crystal, system, theory, remark, "log₁₀ of the net reaction rate per surface site (s⁻¹) at 150 °C, side reactions ignored", "log₁₀ of the net reaction rate per surface site (s⁻¹) at 250 °C, side reactions ignored", "log₁₀ of the net reaction rate per surface site (s⁻¹) at 350 °C, side reactions ignored"
clean TiN(100) surface, "reaction [C3H5O]* + Ru(EtCp)2 → EtCp* + [C3H5O]Ru(EtCp)* (Ru(EtCp)2 = bis(ethylcyclopentadienyl)ruthenium) at a full inhibitor layer of acetone (bound by acetone → C3H5O* + ½ H2; 3.4 per nm²), lateral cell area 1.78 nm², under 10 Pa of gas", transition-state theory on r²SCAN+rVV10, "not checked against measurements; from a constrained structure, not a true saddle; the final products' energy is unknown; with estimated vibrations", -51.4, -41.8, -35.2
a-HfO₂ with a surface OH coverage of 6.7 per nm², "reaction O-H* + Hf(NMe2)4 → O-Hf(NMe2)3* + HNMe2 (Hf(NMe2)4 = tetrakis(dimethylamido)hafnium) at a full inhibitor layer of (3-aminopropyl)triethoxysilane (bound by APTES + H* → SiC7H18NO2* + C2H6O; 1.7 per nm²), less one molecule per cell,, lateral cell area 1.19 nm², under 10 Pa of gas", transition-state theory on rev-vdW-DF2//r²SCAN+rVV10, not checked against measurements; one patch of a glass that a learned potential made; the reference layer relaxed to a lower form; with estimated vibrations, 4.1, 2.9, 1.6